At the r2SCAN level, a free-standing 0.57 nm diameter [111] nanowire of Ta (Im-3m) (4 atoms per repeat) (remark: partly reconstructed from the ideal cut; magnetic here, unlike the bulk, perhaps spuriously) shows a N(E_F) of 0.671 states/(eV atom).